Simulation summary

[HSE] monoclinic zirconium dioxide [P2₁/c], Cr atom occupying a Zr lattice site (CrZr), net spin 1 μB at charge +1 and 2 μB at charge 0 (remark: the host also self-traps holes; such barriers missed their lab check, and real ones can be far lower): classical barrier to hole trapping by the defect in charge state 0, from configuration-coordinate curves = 0.01 eV, Marcus-theory energy barrier to hole capture, initial charge 0 = 0.02 eV
[DD-r²SCAN] m-hafnia, interstitial Au (Auᵢ), net spin 0 μB at charge +3 and 1 μB at charge +2 (remark: one charge is never the lowest (negative U); the host also self-traps holes; such barriers missed their lab check, and real ones can be far lower): classical barrier to hole trapping by the defect in charge state +2, from configuration-coordinate curves = 0.35 eV, Marcus-theory energy barrier to hole capture, initial charge +2 = 0.24 eV
[DD-r²SCAN] diamond cubic Si [Fd-3m], vacancy of Si next to a vacancy of Si, net spin 1 μB at charge -1 and 0 μB at charge -2 (remark: the spin is unsure; may be a broken-symmetry spin state; from an extrapolated curve; such barriers missed their lab check, and real ones can be far lower): height of the crossing point above the initial-state minimum in the configuration coordinate diagram, electron capture at q = -1 = 0.01 eV, classical barrier to hole trapping by the defect in charge state -2, from configuration-coordinate curves = 1.84 eV
[DD-r²SCAN] Ge (germanium), vacancy-N pair (VGe–NGe), net spin 0 μB at charge -1 and 1 μB at charge -2 (remark: the spin is unsure; depends on the cell's size; such barriers missed their lab check, and real ones can be far lower): height of the crossing point above the initial-state minimum in the configuration coordinate diagram, electron capture at q = -1 = 0.17 eV, Marcus barrier for electron capture in charge state -1 = 0.36 eV
[DD-r²SCAN] A-type lanthana, La vacancy (VLa), net spin 0 μB at charge -1 and 1 μB at charge -2, in a metastable form at charge -2 (remark: a lower electronic state was found; one charge is never the lowest (negative U); the carrier changes its orbital on the way; one vibration describes it poorly; from an extrapolated curve; such barriers missed their lab check, and real ones can be far lower): height of the crossing point above the initial-state minimum in the configuration coordinate diagram, electron capture at q = -1 = 0.01 eV
[HSE] 4H-silicon carbide, interstitial Ir (Irᵢ), net spin 1 μB at charge 0 and 0 μB at charge -1 (remark: such barriers missed their lab check, and real ones can be far lower): height of the crossing point above the initial-state minimum in the configuration coordinate diagram, electron capture at q = 0 = 0.28 eV, Marcus barrier for electron capture in charge state 0 = 0.18 eV, Marcus-theory energy barrier to hole capture, initial charge -1 = 0.97 eV
[DD-r²SCAN] β-silicon nitride, Pd atom occupying a Si lattice site (PdSi), net spin 2 μB at charge 0 and 3 μB at charge -1 (remark: the spin is unsure; such barriers missed their lab check, and real ones can be far lower): classical barrier to hole trapping by the defect in charge state -1, from configuration-coordinate curves = 0.71 eV, Marcus-theory energy barrier to hole capture, initial charge -1 = 0.35 eV
[r²SCAN] wurtzite AlN [P63mc], N on Al's site, net spin 1 μB at charge +3 and 0 μB at charge +2, in a metastable form at charge +2 (remark: one charge would lose its carrier to a band; one vibration describes it poorly; such barriers missed their lab check, and real ones can be far lower): classical barrier to hole trapping by the defect in charge state +2, from configuration-coordinate curves = 0.64 eV